Computed values

Formula & Case & Theory & Remark & Change in work function on coating (the step in the vacuum level, with no band bending) [eV] \\
\hline
Si(111), with one OH on each top Si atom & ordered monolayer of the aminosilane C16H37NSi (O-H* + R-SiMe2(NMe2) → O-SiMe2R* + HNMe2, R = dodecyl), 3.13 molecules per nm², 2 per cell & r2SCAN+rVV10 on rev-vdW-DF2 geometries & this kind of calculation missed its lab check; such changes were mostly too negative; includes a rearrangement of the surface & -0.30 \\